[r2SCAN] SrAl₂Si₂ in P-3m1: density of states within about 0.2 eV of the Fermi level = 0.086 states/eV per atom
[revTPSS] L12 LiAl₃: density of states within about 0.2 eV of the Fermi level = 0.323 states/eV per atom, mean Fermi velocity = 11.54 10⁵ m/s
[r2SCAN] B2 RuTi: density of states within about 0.2 eV of the Fermi level = 0.234 states/eV per atom, mean Fermi velocity = 6.995 10⁵ m/s, shear modulus (Hill average) = 119.4 GPa, Young's modulus (Hill average) = 305.4 GPa, elastic constant C11 = 457.6 GPa, elastic constant C12 = 116.5 GPa
[optB88-vdW] Na2Zn in I4/mcm, on the lattice of Na2Au: density of states within about 0.2 eV of the Fermi level = 0.397 states/eV per atom